Computed values

Compound, Space group, Case, Theory, Result
cubic TiV2Mo, Fm-3m, "(110) slab, d_slab = 8.6 Å", HSEsol, DOS near E_F (about ±0.2 eV) 1.150 states/eV per atom
orthorhombic AgInSe2, -, "(100) slab, d_slab = 7.3 Å", rMS-RPBEl, CBM depth below vacuum 4.24 eV
AsO2, -, "phosphorus incorporated on the oxygen sublattice (site 1 of 3) in a sheet, 1 of 16 replaced", DFT (r2SCAN), energy of substitution 3.44 eV
tetragonal GaB4As4Sb, I-4, -, DFT (r2SCAN), formation energy per atom -0.01 eV/atom
rhombohedral Ga2CrAlO6, R3, -, DFT (PBEsol), Voigt-Reuss-Hill Poisson ratio ν_VRH 0.289; v_L (polycrystal) 8.248 km s⁻¹; aggregate shear-wave velocity V_S 4.490 km s⁻¹; Debye temperature (elastic) 706.6 K
monoclinic HfSbSe4, C2/m, "two-dimensional crystal, N = 2 layers", r2SCAN-L, DOS near E_F (about ±0.2 eV) 0.342 states/eV per atom
MgGa2SnO6, R3, "neutral Sn-on-Mg antisite, 40-atom cell", DFT (r2SCAN), calculated widest gap in the density of states around E_F 2.564 eV; calculated E_LUMO − E_HOMO 0.661 eV
θ-Al2Cu, I4/mcm, -, LDA (VWN), DOS near E_F (about ±0.4 eV) 0.339 states/eV per atom